Calculated properties

Q: What does PBEsol + Boltzmann transport with electron-phonon scattering give for MgAgSb in F-43m (remark: the same calculation in r2SCAN missed its lab check on Hall coefficients for a constant mean free path; without dispersion, so weakly bound layers or chains may lie too far apart; the functionals disagree on the Hall coefficient's sign)?
A: The weak-field ordinary Hall coefficient at 295 K is 1.32 ×10⁻¹⁰ m³/C and the phonon-limited μH(295 K) is 5.7 cm²/(V s).